DFT results

According to PBEsol, orthorhombic Mn₂FeNi₉ (space group Cmmm) (+1% equibiaxial strain in (001)) has a mean density of states in a window of roughly ±0.4 eV centred on EF of 0.865 states/eV per atom, a near-EF spin polarization of -11.63 %, a maximum spin magnetic moment on a single atom of 3.120 μ_B, a total energy per atom referenced to zero strain of 1.527 meV/atom and a half-trace of the in-plane stress tensor (compression negative) of 2.388 GPa.

According to r²SCAN+rVV10, Fe2Mo (space group P63/mmc) has a mean density of states in a window of roughly ±0.4 eV centred on EF of 1.031 states/eV per atom and a maximum spin magnetic moment on a single atom of 2.422 μ_B.

According to PBE, hexagonal Sn₃As₄ (space group P6₃/m) has a mean density of states in a window of roughly ±0.4 eV centred on EF of 0.289 states/eV per atom.

According to revPBE, LiNbP3O10H (space group C2) (remark: doubtful) has a mean density of states in a window of roughly ±0.4 eV centred on EF of 0.443 states/eV per atom.

At the rev-vdW-DF2 level, orthorhombic Zr₂S₃Te (space group Pmn2₁) (-2% equibiaxial strain in (010)) (remark: doubtful) shows a mean density of states in a window of roughly ±0.4 eV centred on EF of 0.397 states/eV per atom.

At the PBE level, tetragonal CoPdSi₄ (space group I4₁/amd) shows a mean density of states in a window of roughly ±0.4 eV centred on EF of 0.216 states/eV per atom.

At the PBE level, monoclinic Ti₃O₅ (space group C2/m) (+0.5% equibiaxial strain in (100)) shows a mean density of states in a window of roughly ±0.4 eV centred on EF of 0.406 states/eV per atom.

According to revPBE, monoclinic NbTaV₂O₈ (space group Pm) (+0.5% equibiaxial strain in (001)) has a mean density of states in a window of roughly ±0.4 eV centred on EF of 0.379 states/eV per atom, a near-EF spin polarization of 78.29 % and a maximum spin magnetic moment on a single atom of 1.796 μ_B.